Calculated properties

formula	space group	functional	result
LaAgZnGe2	I-4m2	r²SCAN	λ at the reflectance dip 610 nm; reflectance at the dip minimum 48 %
hexagonal lithium sodium carbonate	P-6	r²SCAN	ρ 2.31 g/cm3